DFT results

1. P2S2Se (Immm, no. 71): revTPSS average DOS within approximately ±0.2 eV of the Fermi level 0.268 states/eV per atom